* monoclinic-phase HfO$_{2}$($\bar{1}$11) without adsorbates, one impact of a neutral 25 eV Ar atom, incidence angle 30° to the normal, impact parameters 1.97 Å (O, 1.0 Å below the top) and 0.48 Å (Hf, 1.5 Å below the top), 0 K, depth zero at the highest host atom, positive inward, negative outward: r2SCAN molecular dynamics (remark: one trajectory, not a mean) ΔPE at 1.2 fs -0.02 eV, ΔPE at 7.1 fs -0.02 eV, ΔPE at 13 fs 0.02 eV, ΔPE at 18.9 fs 0.23 eV, ΔPE at 24.9 fs 0.99 eV, ΔPE at 30.9 fs 4.79 eV
* Si(110) surface capped with one H per outermost atom and then modified by adding HCl at an areal density of 0.8 nm⁻², recoil ejection of H from the surface, 3.875 eV primary knock-on atom H in the topmost position, 1 H–Si bond to the slab, directed along the normal toward vacuum, 1.25 nm² cell, 0 K, one simulation: r2SCAN molecular dynamics ΔPE at 2.08 fs 1.08 eV, ΔPE at 4.75 fs 2.48 eV, ΔPE at 8.68 fs 3.19 eV, ΔPE at 14.18 fs 3.48 eV